First-principles data

[WC] MgZnO2 in P3m1: volume per atom = 11.9 Å3/atom
[r²SCAN] In3GaP4 in R3m, on the lattice of In3GaAs4: mean nearest-neighbor separation = 2.565 angstrom, average nearest-neighbor distance at the 4-coordinate P site = 2.601 angstrom
[WC] InAl3O6 in Cm, under biaxial strain of -0.75% in the (100) plane: effective mass of electrons = 0.34 mₑ
[PBEsol] SrBiO3 in P21/c, +1.5% biaxial strain in the (001) plane (remark: doubtful): directionally averaged hole effective mass (harmonic mean) = 0.940 mₑ
[r²SCAN] calcite calcium carbonate in R-3c, under biaxial strain of +1.6% in the (0001) plane: effective mass of electrons = 1.72 mₑ
[EAM (force field)] CoPtAl in P3m1 (remark: doubtful: it relaxed to a cell whose proportions differ from the given one's by over 8%): bulk modulus B0 = 177 GPa
[PBEsol] MnFeAlAs in P21, uniaxial strain ε = +1% along [100]: longest Mn–neighbour distance in the first coordination sphere = 3.007 angstrom, mean transverse strain ε_trans = -0.247 %
[PBE+D3(BJ)] Mo2Re2S5Se3 in Pm, +3% shear strain between [010] and [001] (remark: doubtful: the cells may differ in a second way, such as a distortion that only some of them made, so their differences needn't come from the stated change): near-Fermi-level density of states (DOS, window half-width ≈ 0.4 eV) = 0.454 states/eV per atom, energy relative to the unstrained structure = 1.800 meV per atom